Formula & Space group & Case & Functional & Remark & PL FWHM (0 K, hole capture, initial charge 0) [eV] \\
\hline
monoclinic HfO2 & P21/c & As on O's site, on the O site with 3 Hf neighbours at a mean 2.08 Å, net spin 0 μB at charge +1 and 1 μB at charge 0 & DD-r²SCAN & it has rearranged away from the named sites; a lower electronic state was found; one charge is never the lowest (negative U); the host also self-traps holes; such values missed their lab check & 0.46 \\